r2SCAN meta-GGA run on fcc Cu Σ5 (210)[001] symmetric tilt grain boundary with H segregant, 1.17 solute atoms per nm² (remark: this method missed its lab check) finished: E_seg at the most stable site (reference: most stable site in bulk Cu, negative = bound) = -0.28 eV